r2SCAN gives In incorporated on the Si sublattice in orthorhombic Cu2 S3 Si1 (Cmc2<sub>1</sub>) (substituted fraction x = 1/6) a calculated largest eigenvalue gap in the neighborhood of the Fermi level of 1.415 eV and a calculated HOMO-LUMO gap of 0.000 eV. Experiment gives undoped Cu2 S3 Si1 (phase not stated) a band gap of 2.56 eV.

WC gives monoclinic Cd6 S5 Se1 (Cm) (remark: doubtful: it includes the strain energy of another functional's geometry) a formation energy from the elements of -0.6 eV/atom.

SG4 predicts that Ga substituting for Si in YMo2Si2C (P4/mmm) (1 in 16) has an average DOS within approximately ±0.4 eV of the Fermi level of 0.535 states/eV per atom.

SOGGA predicts that RuCo2NiPtAl5 (Amm2) has a calculated electronic band gap of 0.0 eV.